We ran r2SCAN+rVV10 on tetragonal KBa$_2$BiO [P4/mmm] and found that its theoretical density is 5.79 g cm⁻³, its decomposition energy ΔE$_d$ (compound minus competing phases) is -7 meV per atom and its cohesive energy (E$_{coh}$) is 3.86 eV/atom.
When orthorhombic MgAu$_5$ [Cmmm] is calculated with r2SCAN meta-GGA, the net magnetization is 0.00 μ_B/atom.
When rhombohedral Li$_4$Cd$_5$As$_5$ [R3m] is calculated with r2SCAN meta-GGA, the E$_{form}$ is -0.49 eV/atom.
When wollastonite (CaSiO3) [P-1] is calculated with HSE06 hybrid DFT, the calculated smallest valence-to-conduction band separation at the same k-point is 6.82 eV.
When monoclinic Zr$_2$SnO$_5$ [P2$_1$/c] is calculated with r2SCAN meta-GGA, the E$_{form}$ is -3.13 eV/atom.
We ran r2SCAN meta-GGA on cubic Ti$_2$NbRe [Fm-3m] and found that its net magnetization is 0.00 μ_B/atom.
We ran r2SCAN+rVV10 on tetragonal MgGeN$_2$ [I-42d] and found that its theoretical density is 4.45 g cm⁻³, its decomposition energy ΔE$_d$ (compound minus competing phases) is 26 meV per atom and its cohesive energy (E$_{coh}$) is 4.63 eV/atom. Experiment gives MgGeN2 (Pna21) a density of 4.41 g/cm³ (X-ray density, X-ray powder diffraction).
When cubic Y$_2$FeH$_6$ [Fm-3m] is calculated with r2SCAN meta-GGA, the theoretical density is 4.79 g cm⁻³, the cohesive energy (E$_{coh}$) is 3.54 eV/atom and the DOS at the Fermi level is 0.052 per eV per atom.
We ran phonons alone in r2SCAN, at 300 K on B11 TiAg [P4/nmm] and found that its electronic mean free path ℓ at T = 300 K calculated with r²SCAN is 19.1 nm.
When rhombohedral Y$_3$AsS$_2$ [R-3m] is calculated with r2SCAN, for the best-conducting or the mean polarisation (remark: above a zero of ε1 at 2.01 eV that is too damped to count), the lowest plasmon energy (best-conducting or mean polarization) is 16.93 eV.
When monoclinic CaY$_2$Te$_4$ [P2/m] is calculated with r2SCAN+rVV10, the calculated E$_{gap}$ is 0.88 eV.
We ran anisotropic Eliashberg theory in PBEsol on orthorhombic Ti$_2$NbGa [Cmcm] and found that its anisotropic Eliashberg T$_c$ is 1.1 K.
When TaNb5Te4 [P4mm] is calculated with r2SCAN+rVV10, the theoretical density is 8.50 g cm⁻³, the decomposition energy ΔE$_d$ (compound minus competing phases) is 25 meV per atom, the cohesive energy (E$_{coh}$) is 5.62 eV/atom and the DOS at the Fermi level is 0.51 per eV per atom.
We ran r2SCAN meta-GGA on monoclinic IrTe$_2$ [C2/m] and found that its fraction of incident solar radiation absorbed by a flat surface is 52 %, its localized surface plasmon resonance quality factor −ε$_1$/ε$_2$ at 250 nm is 0.14, its spectral reflectance at 250 nm is 44 %, its luminous transmittance in daylight (10 nm film) is 21 % and its difference in reflectivity between polarization directions at a wavelength of 250 nm is 7 points.
When RhAs2 [P21/c] is calculated with r2SCAN+rVV10, the net magnetization is 0.00 μ_B/atom.
When hexagonal KTaTe$_2$ [P6$_3$/mmc] (temperature: 600, bands: hse06) is calculated with Boltzmann transport with scattering in proportion to the density of states (r2SCAN's bands fitted to HSE06's, with spin-orbit coupling), the undoped Seebeck coefficient at 600 K (scattering rate proportional to the DOS) is 583 μV K⁻¹.
We ran r2SCAN meta-GGA on Ca2MgN2 [Pbcn] and found that its mean atomic volume is 15.2 Å3/atom.
When Pb2ZnTeO6 [Fm-3m] is calculated with r2SCAN meta-GGA, the mean atomic volume is 12.8 Å3/atom.
We ran r2SCAN meta-GGA on HfAuAl [P-6m2] and found that its calculated E$_{gap}$ is 0.00 eV.
When rhombohedral Li$_4$CuCl$_5$ [R3m] is calculated with r2SCAN+rVV10 (remark: or more), the hole effective mass in the heaviest direction is 50 m_0.
We ran r2SCAN meta-GGA on RaPoO3 [R3c] and found that its E$_{form}$ is -1.92 eV/atom.
We ran r2SCAN meta-GGA on monoclinic PbGeCl$_2$F$_2$ [Cm] and found that its E$_{form}$ is -1.78 eV/atom.
When tetragonal ScAsTe [P4/nmm] is calculated with r2SCAN+rVV10, the mean atomic volume is 22.0 Å3/atom.
When tetragonal Li$_2$CdTiO$_4$ [I-42m] is calculated with r2SCAN meta-GGA, the net magnetization is 0.00 μ_B/atom.